Calculated properties

LaAgF4 (P4/mmm) by DFT-r2SCAN -> formation energy -3.36 eV per atom